According to r2SCAN meta-GGA, rhombohedral Sc3FeS6 (R-3, No. 148) has an incompressibility of 80 GPa.
At the SOGGA level, orthorhombic MoCo5 (Cmmm, No. 65) (remark: doubtful: it includes the strain energy of another functional's geometry) shows an E_f of 0.0 eV atom⁻¹.
At the r2SCAN meta-GGA level, monoclinic BaPdSn2 (C2/c, No. 15) shows an atomic volume of 28 Å^3/atom.
At the optB88-vdW level, rhombohedral Pd2SiGe2 (R3m, No. 160) shows a density of states within about 0.2 eV of the Fermi energy of 0.336 states/eV per atom.
At the r2SCAN meta-GGA level, rhombohedral Rb2K2CdBi2 (R-3m, No. 166) shows an electron band mass of 0.20 m_0.
At the SCAN level, trigonal HgGeTeO6 (P312, No. 149) shows an atomic volume of 12 Å^3/atom.
At the r²SCAN+rVV10 level, monoclinic GaI2 (Cm, No. 8) (remark: doubtful: two programs disagree under rev-vdW-DF2) shows a cell parameter a of 8.333 Å.
According to rev-vdW-DF2, tetragonal MgSn3O4 (P4mm, No. 99) (under an applied pressure of 2 GPa) has a hole eff. mass (directional harmonic avg.) of 1.123 m_0.